## GeMo2Si3N8 [P3m1]
HSE results
calculated Eg: 1.78 eV

## HgIBr [Cmc21]
r²SCAN+rVV10 results
magnetization M: 0.00 μB/atom

## Ba2Sr2P2Te [R-3m]
r²SCAN+rVV10 results
ρ: 4.14 g/cm^3
energy relative to competing phases: 4 meV atom⁻¹
E_coh: 4.07 eV/atom

## MnO [P321]
r²SCAN+U results
ΔHf: -1.72 eV/atom
experiment: MnO (manganosite, Fm-3m): formation enthalpy = -92 kcal/mol (298 K)